{"compound": "strontium hafnium oxide", "space_group": "Cmcm, orthorhombic", "system": "Y substituting for Sr (Y_Sr) (8-fold site), 1 in every 8 substituted", "method": "PET-OMat-S+D3(BJ) (machine-learned potential)", "substitutional energy [eV]": 0.27}
{"compound": "Zr5Te6", "space_group": "P-3m1, trigonal", "system": "Ti substituting for Zr (Ti_Zr) (site 4 of 4), 1 in every 15 substituted", "method": "r2SCAN+D3(BJ)-ATM", "substitutional energy [eV]": 0.61}
{"compound": "rock-salt gallium mononitride", "system": "Cr substituting for Ga (Cr_Ga), 1 in every 27 substituted", "method": "DFT-HSE06", "substitutional energy [eV]": -1.38}
{"compound": "FeAl2B2", "space_group": "P4/mbm", "system": "Cd substituting for Al, 1 in 16", "method": "DFT-HSE06", "remark": "doubtful", "substitutional energy [eV]": 2.62}
{"compound": "Ca3Au8Si3", "space_group": "P-1, triclinic", "system": "Ag substituting for Au (Ag_Au) (site 4 of 4), 1 in every 16 substituted", "method": "SevenNet-l3i5 (machine-learned potential)", "substitutional energy [eV]": 0.28}
{"compound": "HfRh4Ga3", "space_group": "P4/mmm, tetragonal", "system": "Zn substituting for Ga (Zn_Ga) (site 2 of 3), 1 in every 12 substituted", "method": "DFT-PBEsol", "substitutional energy [eV]": 0.12}
{"compound": "cubic strontium titanium trioxide", "space_group": "Pm-3m, cubic", "system": "Ba substituting for Sr (Ba_Sr), 1 in every 8 substituted", "method": "rSCAN", "remark": "doubtful: it includes the strain energy of another functional's geometry", "substitutional energy [eV]": 0.30}
{"compound": "WMoSTe3", "space_group": "Cm", "system": "I substituting for Te (site 1 of 3), 1 in 12", "method": "r2SCAN+rVV10", "substitutional energy [eV]": 0.51}
{"compound": "disilver sulfide", "space_group": "Cmcm, orthorhombic", "system": "Hg substituting for Ag (Hg_Ag) (6-fold site), 1 in every 16 substituted", "method": "MACE-MPA-0 (machine-learned potential)", "substitutional energy [eV]": 0.48}
{"compound": "Pd2CuSn", "space_group": "P4/mmm", "system": "Bi substituting for Sn, 1 in 8", "method": "r2SCAN+SOC", "remark": "doubtful: it includes the strain energy of another functional's geometry", "substitutional energy [eV]": 1.44}
{"compound": "α-phosphorus(V) nitride", "space_group": "C2/c, monoclinic", "system": "As substituting for N (As_N) (site 2 of 3), 1 in every 20 substituted", "method": "DFT-r2SCAN", "substitutional energy [eV]": 3.87}
{"compound": "BaMg2Si2", "space_group": "I4/mmm, tetragonal", "system": "Y substituting for Ba (Y_Ba), 1 in every 5 substituted", "method": "DFT-HSE06", "substitutional energy [eV]": 0.56}